Computed values

* α-cristobalite SiO2(101) with 4.9 single silanols per nm², band of the skeletal bend at CH bonded to two C and O (mixed with the skeletal bend at Hf bonded to five O; rock of CH3 bonded to C; the higher in wavenumber of 2 such; 4 modes per cell) at the reacting site after the step O-H* + Hf(OiPr)4 → O-Hf(OiPr)3* + iPrOH, 1.6 nm² cell: DFT-PBEsol (remark: not checked against measurements; another conformer than in r2SCAN+rVV10; the product may have lower forms) infrared intensity (per cell, field normal to the surface) 16 km/mol